DFT results

Formula; Case; Functional; Remark; Result
V_O + N near the interface of a-HfO2 on a-InGaZn4O7; 1.8 Å from interface 1 on the amorphous InGaZn4O7 side; HSE06; "one site in one model; not checked against measurements"; binding energy (positive if bound) relative to a free N atom (charge 0 before and after) 3.63 eV
V_O + N near the interface of a-Al2O3 on a-InGaZn4O7; 0.1 Å from interface 1 on the amorphous Al2O3 side; HISS; "one site in one model; not checked against measurements"; "binding energy (positive if bound) relative to a free N atom (charge +1 before and after) 4.22 eV; binding energy (positive if bound) relative to a free N atom (charge 0 before and after) 4.97 eV; binding energy (positive if bound) relative to a free N atom (Fermi level at the CBM of amorphous InGaZn4O7) 6.33 eV"